Crystal, Space group, System, Theory, Remark, Result
Ta(CH3)F4* + H* → TaF4* + CH4* on Al-terminated Al3Ta(110), -, -, harmonic transition-state theory on optB88-vdW//rev-vdW-DF2, the same calculation in rev-vdW-DF2 missed its lab check on barriers, "log10 of the reverse rate constant in s⁻¹ at 300 °C, per site at unit coverages 0.0"
reaction Al(CH3CH(CH2)CH3)3I* + Cu* → Al(CH3CH(CH2)CH3)2I* + Cu(CH3CH(CH2)CH3)* on Al-terminated θ-CuAl2(001), -, -, harmonic transition-state theory on r2SCAN+rVV10//rev-vdW-DF2, "the same calculation in rev-vdW-DF2 missed its lab check on barriers; the surface itself rearranges; the saddle is only one stage's, and another may be higher; DFT didn't follow the whole path; the saddle is mainly another motion than the bond's breaking", "log10(k_f/s⁻¹) at 200 °C, per site at unit coverages 6.7; log10(k_f/s⁻¹) at 300 °C, per site at unit coverages 7.8; log10(k_f/s⁻¹) at 400 °C, per site at unit coverages 8.5"
InGaZnO4 (IGZO), P2/m, "hafnium-oxygen pair (Hf(In)–O(i)), Ga/Zn row ordering, q = 0, S = 1/2, In site with 6 O neighbors at 2.19 Å on average, near-Cs symmetry", r2SCAN on HSE06 geometries, this charge is never the stable one, net spin magnetization summed over all Ga sites 0.00 electrons; net spin magnetization summed over all Hf sites -0.02 electrons; net spin magnetization summed over all In sites -0.01 electrons; net spin magnetization summed over all O sites 1.02 electrons; net spin magnetization summed over all Zn sites 0.00 electrons
gaseous HfHCl3, -, name: trichlorohydridohafnium, PBE0-D3(BJ)//ωB97X-D3(BJ), not checked against measurements, IP_vert 11.42 eV; IP_ad 10.47 eV; vertical EA 0.60 eV; adiabatic electron affinity (AEA) 0.98 eV; anion vertical electron detachment energy (VEDE) 1.93 eV
O impurity at the coincidence-matched Ru(0001)/Ta(110) (bcc) heterointerface, -, "one solute per 0.76 nm² of interface, lattice-matched at 6:5 surface cells with a 19.5° twist, mismatch strain of 0.2% and -1.8% taken up by Ta", RPBE, "not checked against measurements; an idealized interface, with no sites tried inside the Ta", "ΔE_seg for the lowest-energy segregation site, bulk Ru interstitial reference (negative = attractive) -4.44 eV"
"amorphous Si3N4, surface groups: 4.3 NH2/nm² + 4.3 NH/nm²", -, "reaction Ru(tmm)(CO)3 → Ru(tmm)(CO)2* + CO (Ru(tmm)(CO)3 = tricarbonyl(trimethylenemethane)ruthenium) at a full inhibitor layer of butanoic acid (bound by nPrCOOH + NH2* → C4H7O2* + NH3; 4.3 per nm²), 1.16 nm² supercell, gas pressure 10 Pa", transition-state theory on r2SCAN+rVV10, "not checked against measurements; from a constrained structure, not a true saddle; its edge-sharing tetrahedra may be unusually reactive; one patch of a glass that a learned potential made; the final products' energy is unknown; the slab has a lower form; with estimated vibrations", "log10 of the net rate per site in s⁻¹ at 150 °C, ignoring competing reactions -36.4; log10 of the net rate per site in s⁻¹ at 250 °C, ignoring competing reactions -29.5; log10 of the net rate per site in s⁻¹ at 350 °C, ignoring competing reactions -24.7"
decomposition of adsorbed Sc(CH3)Br2 to adsorbed ScBr2 and adsorbed CH3 on Al/Sc-terminated Al3Sc(111), -, -, RPBE//rev-vdW-DF2, -, energy barrier for the surface reaction from the adsorbed initial state 0.61 eV
bare rutile TiO2(110), -, "etch step CCl4(g) → CCl2 (on 1 O) + 2 Cl (each on 1 Ti) (CCl4 breaking its C-Cl bond), 1.15 nm² cell", transition-state theory on RPBE//r2SCAN+rVV10, not checked against measurements; sensitive to the slab's thickness; the saddle may be that of another motion, "log10 of the pseudo-first-order rate constant in s⁻¹ per free site, from the gas at 1 Torr and 25 °C -24.4; log10 of the pseudo-first-order rate constant in s⁻¹ per free site, from the gas at 1 Torr and 250 °C -13.1; log10 of the pseudo-first-order rate constant in s⁻¹ per free site, from the gas at 1 Torr and 600 °C -6.8"
"Mo-doped β-Ga2O3 (C2/m, 8.33% of Ga sites substituted, 3.2×10²¹ cm⁻³)", -, "r2SCAN cell dimensions of the dopant-free crystal, periodic neutral dopants on 6-coordinate sites with O ligands, spin-orbit effects excluded", r2SCAN meta-GGA, not checked against measurements, theoretical mean energy of the second-lowest majority-spin impurity band in the gap (above the valence band edge) 2.74 eV; theoretical bottom of the second-lowest majority-spin impurity band in the gap (above the valence band edge) 2.62 eV; theoretical top of the second-lowest majority-spin impurity band in the gap (above the valence band edge) 2.84 eV; filling of the second-lowest majority-spin impurity band in the gap 100 %; share on Mo of the second-lowest majority-spin impurity band in the gap 79 %; projected weight on the molybdenum dopant's neighbours of the second-lowest majority-spin impurity band in the band gap 14 %
reaction BClBr(g) → BCl(g) + Br(g), -, -, r2SCAN-D4//ωB97X-D3(BJ), not checked against measurements, energy required to break the bond at T = 0 K 3.16 eV
gas-phase reaction In(dmp) → In + dmp, -, dmp: 3-dimethylaminopropyl, a collision-limit estimate on CCSD(T)//PBE0-D3(BJ), not checked against measurements; spin-orbit coupling is treated only roughly, log10 of the upper limit to the high-pressure-limit rate constant (s⁻¹) at 200 °C -9.6; log10 of the upper limit to the high-pressure-limit rate constant (s⁻¹) at 300 °C -4.9; log10 of the upper limit to the high-pressure-limit rate constant (s⁻¹) at 400 °C -1.6
the reaction SiBr3Cl* → SiBr3* + Cl* on Si-terminated C54-TiSi2(111), -, -, optB88-vdW//rev-vdW-DF2, not checked against measurements, "energy change of the surface reaction, each species adsorbed on its own -0.79 eV"
Zr-doped SrTiO3 perovskite (1 Zr replacing Ti per 4 f.u.), -, "coherent epitaxial (001) film on SrRuO3, P1 symmetry, pseudocubic a ≤ b, single-domain state at 0 K and constant strain", DFT (PBEsol), "the same calculation in r2SCAN+rVV10 missed its lab check; functionals give different space groups; for one orientation of the dopants; the cell is polar, so this may be a frozen ferroelectric's response; omits the quantum motion that keeps real SrTiO3 non-polar", mean zero-frequency dielectric permittivity ε(0) 313; static relative permittivity along the film normal 45.1; total (electronic + ionic) dielectric constant along a 435; zero-frequency dielectric constant for E ∥ b 460; c-axis static dielectric constant 45.1
decomposition of adsorbed Hf(HCl)NCl2 to adsorbed HfNCl2 and adsorbed HCl on Hf/N-terminated HfN(100), -, -, RPBE//rev-vdW-DF2, freeing the products takes more than this barrier; a reactant or product has no intact minimum, energy barrier for the surface reaction from the adsorbed initial state 0.00 eV
interstitial O at the coincidence interface of B20 CoSi(001) with Ti-terminated TiN(111), -, "one solute atom per 1.15 nm², matched at 6:15 surface cells, rotated by 0°, TiN strained by 1.5% and -2.4%", DFT (PBEsol), "not checked against measurements; an idealized interface, with no sites tried inside the TiN; the interface was relaxed in a higher electronic state", "E_seg,min (bulk interstitial reference in CoSi, negative = bound) -3.98 eV"
gas-phase dissociative ionization e⁻ + VO(OMe) → V(OMe) + O⁺ + 2 e⁻, -, -, r2SCAN-D4//ωB97X-D3(BJ), not checked against measurements, thermodynamic threshold energy at 0 K 20.12 eV
wz-AlN with a cation-site Cr concentration of 25%, -, "zero stress, one Al36Cr12N48 special quasirandom structure (SQS)", r2SCAN+rVV10, -, mean net Bader charge of Al 2.50 e; mean net Bader charge of Cr 1.55 e; mean net Bader charge of N -2.26 e
"Pca2₁ Hf0.5Zr0.5O2 with 18.8% La on cation sites, compensated by vacancies on 4.69% of O sites", -, "at zero stress, single quasirandom Hf13Zr13La6O61 supercell without domain walls, tensor axes: 1 long axis, 3 along P (P = 0 in fluorite)", DFT-LDA, not checked against measurements, elastic constant C44 71 GPa; elastic constant C55 66 GPa; elastic constant C66 83 GPa
Al2O3 on In0.5Ga0.5As(110), -, model's 42 As atoms bonded to two Ga and two In in the In0.5Ga0.5As in a stack, PBEsol on HSE06 geometries, atoms' shifts narrowly missed their lab check; one small model of the interface; the alloy is an ordered stand-in, "mean initial-state As 3d binding energy shift relative to the average in the In0.5Ga0.5As interior 0.01 eV; min ΔE_B(As 3d, initial state) relative to the In0.5Ga0.5As interior mean -0.16 eV; maximum initial-state As 3d binding energy shift relative to the average line inside the In0.5Ga0.5As 0.10 eV"
decomposition of adsorbed cyclic CH(SiCl3)CHCHCHCH to adsorbed cyclopentadienyl and adsorbed SiCl3 on the silicon-terminated (011) surface of PtSi (axes ordered b < a < c), -, -, r2SCAN+rVV10//rev-vdW-DF2, "the same calculation in rev-vdW-DF2 missed its lab check; only an estimate, as no saddle converged", energy barrier for the surface reaction from the adsorbed initial state 2.35 eV; apparent activation energy relative to the gas-phase reactant -0.17 eV
Mo self-diffusion along the coincidence interface of Mo(110) with bcc Ta(110), -, "coincidence lattice with 9:8 surface cells, θ = 19.5°, ε(Ta) = 1.1%, 1.1%", RPBE, "the same calculation in r2SCAN missed its lab check; an idealized interface; metastable, as the host can rebuild around the defect; the defect probably lies lower away from the interface; an atom of the conductor has entered the other material", Mo self-interstitial E_m ∥ [-111] 0.20 eV; Mo self-interstitial E_m ∥ [1-12] 0.20 eV
clean monoclinic HfO2(-111) surface, -, "N atom (in C9H24HfN3; bonded to 2 C and Hf) of the adsorbed product of the step Hf(NEtMe)4 → Hf(NEtMe)3* + NEtMe*, adsorbate coverage of 0.76 per nm²", r2SCAN+rVV10, the product may have lower forms, N–C bond length 1.46 Å; N–Hf bond length 2.04 Å; z coordinate relative to the highest non-hydrogen atom of the slab without adsorbate 2.9 Å
wurtzite AlN co-doped with Mg (8.33% of cation sites) and Hf (8.33% of cation sites), -, "stress-free, Al40Mg4Hf4N48 SQS supercell, one configuration, monodomain", r2SCAN meta-GGA, not checked against measurements, "piezoelectric tensor component e33 1.85 C/m²; piezoelectric tensor component e31 -0.64 C/m²; piezoelectric tensor component e15 -0.29 C/m²; clamped-film piezoelectric coefficient e31,f -1.33 C/m²"
ferroelectric lithium tantalate, R3c, "aluminum on the tantalum site, μ_i = μ_i(pure element) for every species", r2SCAN with HSE06 band edges, not checked against measurements, defect formation energy with E_F halfway between the VBM and CBM 2.81 eV; defect charge state q (E_F at midgap) -2 e